Relaxed structures from a DFT study of the reaction AsH3(g) → AsH2* + H* (dissociative adsorption) at the two atoms of one dimer (bare As and bare As) on clean AlAs(001)-c(4×4)β; the dimer is the middle one of its block

They can include metastable forms, forms that only their symmetry keeps from distorting, and reference structures, such as a clean host or a free molecule. Many lattices were held, and may come from another functional. Learned potentials proposed many of the starting structures, and made any amorphous part.

A slab (24 Al, 39 As and 15 H atoms), relaxed in r2SCAN+rVV10 with the first 28 atoms held:
78
Lattice="11.331 0 0 0 11.331 0 0 0 27.5" pbc="T T F"
H 0.594 0.594 6
H 6.259 0.594 6
H 2.239 2.239 6
H 7.904 2.239 6
H 5.072 5.072 6
H 10.737 5.072 6
H 0.594 6.259 6
H 6.259 6.259 6
H 2.239 7.904 6
H 7.904 7.904 6
H 5.072 10.737 6
H 10.737 10.737 6
As 1.416 1.416 6.994
As 7.082 1.416 6.994
As 4.249 4.249 6.994
As 9.915 4.249 6.994
As 1.416 7.082 6.994
As 7.082 7.082 6.994
As 4.249 9.915 6.994
As 9.915 9.915 6.994
Al 2.833 0 8.41
Al 8.498 0 8.41
Al 0 2.833 8.41
Al 5.665 2.833 8.41
Al 2.833 5.665 8.41
Al 8.498 5.665 8.41
Al 0 8.498 8.41
Al 5.665 8.498 8.41
As 9.91 1.428 9.828
As 4.226 1.478 9.824
As 1.475 4.229 9.827
As 7.109 4.215 9.82
As 4.215 7.109 9.823
As 9.921 7.127 9.821
As 1.427 9.911 9.825
As 7.126 9.923 9.824
Al 5.696 0.063 11.189
Al 5.62 5.618 11.188
Al 0.057 5.699 11.192
Al 0.039 0.037 11.264
Al 2.886 2.886 11.323
Al 8.559 2.869 11.256
Al 2.865 8.56 11.255
Al 8.636 8.635 11.251
As 7.119 7.113 12.403
As 10.037 4.244 12.595
As 4.239 10.043 12.587
As 1.453 1.45 12.68
As 7.115 1.456 12.669
As 1.45 7.118 12.669
As 4.279 4.274 12.81
As 10.003 9.999 12.81
Al 5.714 8.54 13.733
Al 8.539 5.719 13.755
Al 2.874 0.055 14.141
Al 0.055 2.87 14.135
Al 8.626 0.232 14.173
Al 5.628 2.696 14.186
Al 2.697 5.627 14.174
Al 0.233 8.626 14.184
As 7.191 4.413 15.293
As 9.843 7.074 15.29
As 4.413 7.191 15.269
As 7.069 9.843 15.261
As 4.213 1.39 15.706
As 10.036 1.54 15.69
As 1.396 4.209 15.693
As 1.548 10.034 15.701
As 6.214 6.232 16.712
As 8.035 8.059 16.711
As 8.96 3.466 16.782
As 10.801 5.298 16.771
As 3.482 8.949 16.774
As 5.313 10.784 16.766
H 8.234 5.706 18.869
As 9.098 6.276 19.987
H 9.292 4.885 20.568
H 7.867 6.513 20.851

A slab (24 Al, 39 As and 15 H atoms), relaxed in r2SCAN+rVV10 with the first 28 atoms held:
78
Lattice="11.331 0 0 0 11.331 0 0 0 27.5" pbc="T T F"
H 0.594 0.594 6
H 6.259 0.594 6
H 2.239 2.239 6
H 7.904 2.239 6
H 5.072 5.072 6
H 10.737 5.072 6
H 0.594 6.259 6
H 6.259 6.259 6
H 2.239 7.904 6
H 7.904 7.904 6
H 5.072 10.737 6
H 10.737 10.737 6
As 1.416 1.416 6.994
As 7.082 1.416 6.994
As 4.249 4.249 6.994
As 9.915 4.249 6.994
As 1.416 7.082 6.994
As 7.082 7.082 6.994
As 4.249 9.915 6.994
As 9.915 9.915 6.994
Al 2.833 0 8.41
Al 8.498 0 8.41
Al 0 2.833 8.41
Al 5.665 2.833 8.41
Al 2.833 5.665 8.41
Al 8.498 5.665 8.41
Al 0 8.498 8.41
Al 5.665 8.498 8.41
As 9.907 1.429 9.83
As 4.229 1.474 9.809
As 1.471 4.235 9.824
As 7.104 4.238 9.817
As 4.212 7.115 9.834
As 9.918 7.126 9.819
As 1.428 9.9 9.826
As 7.137 9.903 9.829
Al 5.689 0.048 11.169
Al 8.559 2.897 11.24
Al 0.058 5.71 11.187
Al 5.645 5.656 11.205
Al 0.015 0.003 11.26
Al 2.893 2.888 11.298
Al 2.857 8.557 11.278
Al 8.634 8.605 11.278
As 7.124 7.121 12.498
As 1.463 1.422 12.616
As 7.108 1.473 12.598
As 10.049 4.258 12.595
As 4.247 10.031 12.592
As 1.417 7.126 12.707
As 4.286 4.295 12.779
As 9.981 9.977 12.834
Al 8.57 5.703 13.816
Al 5.826 8.698 13.823
Al 2.867 0.059 14.114
Al 8.484 0.165 14.144
Al 5.563 2.633 14.101
Al 0.094 2.838 14.067
Al 2.697 5.605 14.154
Al 0.178 8.61 14.253
As 4.374 7.287 15.24
As 7.278 4.199 15.26
As 7.15 9.889 15.417
As 10.065 1.447 15.538
As 9.874 6.927 15.501
As 1.505 4.076 15.646
As 4.124 1.465 15.666
As 1.554 10.036 15.705
As 6.283 6.139 16.427
As 5.315 10.895 16.707
As 9.068 3.271 16.763
As 10.924 5.094 16.787
As 3.523 9.028 16.802
As 8.177 7.594 17.231
H 5.715 5.635 17.735
H 8.096 4.828 18.77
As 8.769 6.118 19.216
H 7.456 6.65 19.794

A slab (24 Al, 39 As and 15 H atoms), relaxed in r2SCAN+rVV10 with the first 28 atoms held:
78
Lattice="11.331 0 0 0 11.331 0 0 0 27.5" pbc="T T F"
H 0.594 0.594 6
H 6.259 0.594 6
H 2.239 2.239 6
H 7.904 2.239 6
H 5.072 5.072 6
H 10.737 5.072 6
H 0.594 6.259 6
H 6.259 6.259 6
H 2.239 7.904 6
H 7.904 7.904 6
H 5.072 10.737 6
H 10.737 10.737 6
As 1.416 1.416 6.994
As 7.082 1.416 6.994
As 4.249 4.249 6.994
As 9.915 4.249 6.994
As 1.416 7.082 6.994
As 7.082 7.082 6.994
As 4.249 9.915 6.994
As 9.915 9.915 6.994
Al 2.833 0 8.41
Al 8.498 0 8.41
Al 0 2.833 8.41
Al 5.665 2.833 8.41
Al 2.833 5.665 8.41
Al 8.498 5.665 8.41
Al 0 8.498 8.41
Al 5.665 8.498 8.41
As 9.911 1.426 9.827
As 4.229 1.475 9.825
As 1.477 4.227 9.826
As 7.109 4.214 9.822
As 4.215 7.108 9.822
As 9.921 7.127 9.82
As 1.428 9.91 9.827
As 7.127 9.921 9.822
Al 5.698 0.057 11.19
Al 5.618 5.617 11.189
Al 0.06 5.701 11.187
Al 0.039 0.037 11.264
Al 2.888 2.885 11.322
Al 8.559 2.865 11.255
Al 2.867 8.558 11.257
Al 8.635 8.634 11.251
As 7.116 7.114 12.4
As 10.04 4.245 12.584
As 4.241 10.039 12.591
As 1.455 1.45 12.679
As 7.117 1.448 12.667
As 1.45 7.116 12.669
As 4.275 4.273 12.811
As 10.003 9.999 12.809
Al 8.538 5.714 13.741
Al 5.716 8.537 13.742
Al 2.875 0.054 14.142
Al 0.062 2.883 14.127
Al 8.625 0.225 14.177
Al 5.625 2.687 14.18
Al 2.691 5.624 14.181
Al 0.23 8.624 14.181
As 7.191 4.4 15.271
As 9.838 7.067 15.278
As 4.404 7.187 15.269
As 7.074 9.835 15.273
As 4.216 1.386 15.706
As 10.04 1.553 15.671
As 1.39 4.211 15.706
As 1.544 10.032 15.697
As 6.208 6.203 16.696
As 8.024 8.024 16.707
As 8.951 3.467 16.774
As 10.782 5.302 16.772
As 3.479 8.949 16.776
As 5.316 10.781 16.771
H 10.469 10.145 18.108
As 9.225 10.879 18.579
H 10.055 0.653 19.209
H 9.172 10.082 19.876

A slab (24 Al, 39 As and 15 H atoms), relaxed in r2SCAN+rVV10 with the first 28 atoms held:
78
Lattice="11.331 0 0 0 11.331 0 0 0 27.5" pbc="T T F"
H 0.594 0.594 6
H 6.259 0.594 6
H 2.239 2.239 6
H 7.904 2.239 6
H 5.072 5.072 6
H 10.737 5.072 6
H 0.594 6.259 6
H 6.259 6.259 6
H 2.239 7.904 6
H 7.904 7.904 6
H 5.072 10.737 6
H 10.737 10.737 6
As 1.416 1.416 6.994
As 7.082 1.416 6.994
As 4.249 4.249 6.994
As 9.915 4.249 6.994
As 1.416 7.082 6.994
As 7.082 7.082 6.994
As 4.249 9.915 6.994
As 9.915 9.915 6.994
Al 2.833 0 8.41
Al 8.498 0 8.41
Al 0 2.833 8.41
Al 5.665 2.833 8.41
Al 2.833 5.665 8.41
Al 8.498 5.665 8.41
Al 0 8.498 8.41
Al 5.665 8.498 8.41
As 9.911 1.427 9.827
As 4.227 1.476 9.826
As 1.476 4.227 9.826
As 7.109 4.214 9.822
As 4.214 7.108 9.822
As 9.923 7.125 9.822
As 1.427 9.911 9.827
As 7.128 9.921 9.82
Al 5.701 0.059 11.187
Al 5.617 5.617 11.188
Al 0.058 5.696 11.192
Al 0.038 0.037 11.266
Al 2.885 2.886 11.323
Al 8.559 2.865 11.256
Al 2.865 8.557 11.256
Al 8.635 8.634 11.25
As 7.116 7.113 12.399
As 10.041 4.237 12.593
As 4.244 10.039 12.585
As 7.117 1.449 12.668
As 1.45 1.453 12.683
As 1.449 7.116 12.67
As 4.273 4.274 12.811
As 10.001 9.999 12.81
Al 8.539 5.714 13.74
Al 5.713 8.534 13.738
Al 2.883 0.06 14.131
Al 0.052 2.87 14.148
Al 8.625 0.227 14.179
Al 5.625 2.691 14.179
Al 2.686 5.621 14.182
Al 0.225 8.621 14.182
As 7.189 4.403 15.268
As 9.837 7.067 15.275
As 4.404 7.186 15.27
As 7.068 9.836 15.269
As 4.215 1.389 15.705
As 10.031 1.537 15.703
As 1.386 4.212 15.712
As 1.555 10.037 15.679
As 6.209 6.207 16.697
As 8.029 8.027 16.704
As 8.945 3.473 16.777
As 10.777 5.309 16.776
As 3.477 8.949 16.771
As 5.31 10.781 16.769
As 11.062 8.953 18.609
H 10.6 10.397 18.57
H 1.075 9.331 19.206
H 10.444 8.722 19.98

A slab (24 Al, 39 As and 15 H atoms), relaxed in r2SCAN+rVV10 with the first 28 atoms held:
78
Lattice="11.331 0 0 0 11.331 0 0 0 27.5" pbc="T T F"
H 0.594 0.594 6
H 6.259 0.594 6
H 2.239 2.239 6
H 7.904 2.239 6
H 5.072 5.072 6
H 10.737 5.072 6
H 0.594 6.259 6
H 6.259 6.259 6
H 2.239 7.904 6
H 7.904 7.904 6
H 5.072 10.737 6
H 10.737 10.737 6
As 1.416 1.416 6.994
As 7.082 1.416 6.994
As 4.249 4.249 6.994
As 9.915 4.249 6.994
As 1.416 7.082 6.994
As 7.082 7.082 6.994
As 4.249 9.915 6.994
As 9.915 9.915 6.994
Al 2.833 0 8.41
Al 8.498 0 8.41
Al 0 2.833 8.41
Al 5.665 2.833 8.41
Al 2.833 5.665 8.41
Al 8.498 5.665 8.41
Al 0 8.498 8.41
Al 5.665 8.498 8.41
As 9.911 1.427 9.825
As 4.229 1.475 9.828
As 1.478 4.227 9.824
As 7.109 4.215 9.823
As 4.214 7.11 9.821
As 9.922 7.127 9.824
As 1.429 9.91 9.828
As 7.127 9.921 9.821
Al 5.699 0.055 11.193
Al 5.618 5.621 11.189
Al 0.063 5.698 11.189
Al 0.037 0.038 11.264
Al 2.887 2.888 11.322
Al 8.559 2.864 11.255
Al 2.868 8.558 11.258
Al 8.633 8.635 11.251
As 7.112 7.119 12.403
As 10.046 4.238 12.585
As 4.245 10.035 12.597
As 7.119 1.446 12.669
As 1.45 1.454 12.678
As 1.454 7.116 12.671
As 4.274 4.279 12.811
As 9.999 10.003 12.809
Al 8.543 5.714 13.729
Al 5.717 8.536 13.759
Al 2.871 0.058 14.133
Al 0.055 2.873 14.141
Al 8.626 0.228 14.186
Al 5.627 2.693 14.172
Al 2.694 5.627 14.188
Al 0.227 8.625 14.175
As 7.194 4.405 15.256
As 9.838 7.07 15.265
As 4.411 7.188 15.3
As 7.075 9.834 15.294
As 4.211 1.395 15.695
As 10.036 1.546 15.7
As 1.389 4.212 15.708
As 1.538 10.04 15.686
As 6.228 6.192 16.709
As 8.047 8.02 16.722
As 8.947 3.481 16.769
As 10.782 5.312 16.766
As 3.461 8.967 16.779
As 5.303 10.8 16.772
As 5.612 8.315 19.518
H 4.635 7.348 20.157
H 5.031 9.512 20.243
H 6.67 8.072 20.581
